Computed values

The carbon-hafnium pair (C_N–Hf_Al) in Al1 N1 (charge state 0, C_3v symmetry) was studied in PBEsol at r²SCAN's lattice, where its average C–Al bond length over 3 bonds to the defect C equals 1.915 Å.